{"formula": "Zr(NEtMe)4 adsorbed on Si(100)-(2×1), with one NH2 and one H on each dimer, and every NH2 on the same side of the row", "case": "molecularly adsorbed at 0.42 per nm²", "xc": "r2SCAN+rVV10", "shortest bond from adsorbate Zr to surface N [Å]": 2.61, "shortest hydrogen bond (N-H···N, from the surface's H to the acceptor) [Å]": 2.10, "largest change in Zr-N bond length on adsorption [Å]": 0.068, "largest change in C-N bond length on adsorption [Å]": 0.015, "largest change in C-H bond length on adsorption [Å]": -0.011}